First-principles data

Crystal	Symmetry	Case	Functional	Remark	Result
trigonal Gd1 In3 Yb2	P-3m1	-	mBEEF	doubtful: it includes the strain energy of another functional's geometry	formation energy -0.60 eV/atom
PNO	P32	Si substituting for P, 1 in 18	DFT-HSE06	-	lattice constant a 4.765 Å; lattice constant c 5.242 Å; mean distance from the doped site to its 4 nearest neighbours 1.648 Å; change in volume per atom 1.381 %
V2AlF9	P-3m1	-	WC	-	largest spin moment on one atom 1.835 μB
triclinic As3 Cd2 P1 Pb1 Sn1	P1	-	DFT-PBEsol	-	shear modulus (Hill average) 22.63 GPa; Young's modulus (Hill average) 59.52 GPa; highest zone-centre vibration of the computed cell 305.5 cm⁻¹; energy of mixing from Cd2Sn2PAs3 and Cd2Pb2PAs3 in the C2 structure 0.147 meV/atom; Poisson's ratio (Hill average) 0.315; longitudinal speed of sound in a polycrystal 3.745 km/s
(100)-oriented tetragonal O6 Sr2 Ti1 Zr1 surface	I4/m	film thickness 11.2 Å	DFT-HSE06	-	electron affinity 2.59 eV
Hf2Nb2WC5	R3m	Si substituting for C (next to 6 Hf), 1 in 20	DFT-r2SCAN	-	lattice constant a 3.220 Å; lattice constant c 39.45 Å; mean distance from the doped site to its 6 nearest neighbours 2.447 Å; change in volume per atom 2.660 %
CdZnSSe	Pmn21	(100) surface, 6.1 Å film	DFT-r2SCAN	-	electron affinity 3.68 eV
orthorhombic La1 P1 Pt2 Sn1	Cmme	C<sub>P</sub> defect, 1 in every 6 substituted	DFT-r2SCAN	-	lattice constant a 6.310 Å; lattice constant b 6.323 Å; lattice constant c 10.08 Å; mean distance from the doped site to its 4 nearest neighbours 2.279 Å; change in volume per atom -1.777 %